## gallium zinc oxide (amorphous, 2 Ga per 1 Zn), O atom (bonded to 1 Ga and 2 Zn; 3.29 Å from the defect) at interstitial H (charge -1; as a hydroxyl; nearest metals Ga at 2.4 Å, Zn at 2.6 Å, Zn at 2.7 Å, Zn at 3.1 Å and Ga at 3.2 Å)
DFT-r2SCAN results
remark: not checked against measurements; a learned potential made the glass; metals trap two of the electrons; without the cell's charged background, about 0.2 eV higher per unit of positive charge; with the core hole its sign may differ
initial-state O 1s binding-energy shift (relative to its element's mean in the defect-free film): -0.81 eV
initial-state O 1s binding-energy shift (relative to the same atom without the defect): -0.09 eV

## bare (0001) face of alpha-phase Al₂O₃, etch step CF4(g) → CF2 (on 1 O) + 2 F (each on 1 Al), with the surface's O-Al formed, and O-Al parted (CF4 breaking its C-F bond), A = 1.37 nm² per surface cell
r2SCAN+rVV10 results
Bader charge of the reacting O atom at the transition state: -1.62 e
Bader charge of the reacting Al atom at the transition state: 2.59 e
Bader charge of the reacting C atom at the transition state: 2.62 e
Bader charge of the reacting F atom at the transition state: -0.85 e

## SiH₃CH₃ at Ni-terminated Ni₂Si(100) (δ phase, b < a < c axis convention) precovered by 5.7 Cl per nm², lateral cell area: 1.05 nm²
optB88-vdW//rev-vdW-DF2 results
remark: the same calculation in rev-vdW-DF2 missed its lab check on clean surfaces; it may split as it lands
change in adsorption energy from the clean surface (positive if weaker): 0.26 eV

## the gas-phase protolysis Ti(CH3)2Cp2 + HCl → Ti(CH3)Cp2Cl + CH4
ωB97M-V//ωB97X-D3(BJ) results
Eckart tunneling factor at the highest transition state (100 °C): 1.9
Eckart tunneling factor at the highest transition state (200 °C): 1.5
Eckart tunneling factor at the highest transition state (300 °C): 1.3
Eckart tunneling factor at the highest transition state (400 °C): 1.2